formula, symmetry, case, theory, average isomer shift relative to Ir metal [mm/s]
Ir9YLa2, "R-3m, rhombohedral", 193Ir Mössbauer spectrum, r2SCAN, 0.94